r2SCAN meta-GGA gives B4TiY [P6/mmm] a volumetric mass density of 4.901 g/cm3, an average nearest-neighbor distance of 2.056 Å, an a-axis lattice constant of 3.132 Å, a c-axis lattice parameter of 7.180 Å and an average distance from the Ti site to its 12 nearest neighbors of 2.400 Å.
r2SCAN meta-GGA gives Li7O6Ta [R3] ((0001) biaxial strain, ε = +2.4%) a static dielectric constant κ of 13.1.
HSE12 predicts that ordered Mg0.5Zn0.5S0.5Se0.5 [Pmm2] ((001) biaxial strain, ε = +2%) has a mean atomic volume of 23.1 Å^3/atom.
r2SCAN meta-GGA gives Cu4PdSb [F-43m] a mean atomic volume of 13.8 Å^3/atom.
HSE06 hybrid DFT gives As4In7P2Sb [R3m] a calculated VBM–CBM gap of 0.00 eV.
v2-sregTM predicts that Ta4Au [Fmmm] (-1% biaxial strain in the (010) plane) has a density of states within about 0.2 eV of the Fermi energy of 0.893 states/eV per atom.
DFT (PBEsol) predicts that Sc2OS [R-3m] has a mean atomic volume of 13.8 Å^3/atom.
SevenNet-l3i5 (machine-learned potential) gives K6O2Se [P-31m] an enthalpy of formation of -1.06 eV atom⁻¹.
HSE06 hybrid DFT gives Mn4Fe2AlPb [I4/mmm] a net spin moment of 2.77 μ_B/atom.
DFT (PBEsol) gives AgI4LiNa2 [I-42m] a static dielectric constant κ of 5.0.
DFT-LDA predicts that ordered RhCd0.5Zn1.5 [Cmmm] has a density of states within about 0.2 eV of the Fermi energy of 0.321 states/eV per atom.
r2SCAN meta-GGA gives ordered Sn0.2Si0.8 [R-3m] a volumetric mass density of 3.361 g/cm3, an average nearest-neighbor distance of 2.398 Å, an a-axis lattice constant of 4.004 Å, a c-axis lattice parameter of 49.31 Å and an average distance from the Sn site to its 4 nearest neighbors of 2.539 Å.